Calculated properties

At the r²SCAN and r²SCAN+rVV10 level, IOF3 (P212121) shows a static dielectric constant κ of 7.9.
According to r²SCAN+U and HSE06, alpha-Co$_{2}$P$_{2}$O$_{7}$ (P2$_{1}$/c) has a static dielectric constant κ of 7.5.
According to r²SCAN and HSE06, Nd3BeCrS7 (P63) has a static dielectric constant κ of 14.8.
At the DFT-r2SCAN level, orthorhombic Er$_{3}$GaS$_{6}$ (Cmc2$_{1}$) shows a static dielectric constant κ of 12.8.
At the DFT-r2SCAN level, NZP-type CsZr$_{2}$(PO$_{4}$)$_{3}$ shows a static dielectric constant κ of 9.4.
According to DFT-r2SCAN, triclinic Cs$_{2}$CdCr$_{4}$O$_{14}$·2H$_{2}$O (P-1) has a static dielectric constant κ of 6.1.
At the r²SCAN and HSE06 level, rhombohedral Cs$_{2}$Cu$_{3}$HfF$_{12}$ (R-3m) shows a static dielectric constant κ of 10.8.
At the DFT-r2SCAN level, orthorhombic Cu$_{3}$TaSe$_{2}$S$_{2}$ (Cmm2) shows a static dielectric constant κ of 6.5.
According to r²SCAN and r²SCAN+rVV10, triclinic CdC$_{2}$O$_{4}$·3H$_{2}$O (P-1) has a static dielectric constant κ of 4.9.
At the DFT-r2SCAN level, SrGa2B2O7 (Cmcm) shows a static dielectric constant κ of 9.0.
According to r²SCAN and r²SCAN+rVV10, GeSbTe (Pnna) has a static dielectric constant κ of 15.4.
At the DFT-r2SCAN level, CaZnOS (Cmc21) shows a static dielectric constant κ of 9.8.